Calculated properties

Within DFT (r2SCAN), HoRhIn (space group P-62m) is found to have an ε2^inter(3 eV) of 14 and an ε2^inter(5 eV) of 7.1.
Within DFT (r2SCAN), intermetallic ScTi2Ru (space group Immm) is found to have an avg. Im ε_inter for λ from 800 to 2500 nm of 29.
intermetallic Ba3Pd8Ag (space group R3m) was studied in DFT (r2SCAN), where its reflectivity at 450 nm equals 45 %, its reflectivity at 550 nm equals 49 %, its reflectivity at 633 nm equals 47 % and its reflectivity at 650 nm equals 48 %.
C5H10 (space group P2_1/c) was studied in r²SCAN+rVV10, where its E_above_hull equals 54 meV/atom, its cohesive energy equals 4.29 eV atom⁻¹ and its density equals 1.07 g/cm3.